* ordered W0.4Mo0.6S1.8Se0.2 (No. 8), 2D form, layer number N = 1: HSE06+D3(BJ) (remark: doubtful) IP 6.11 eV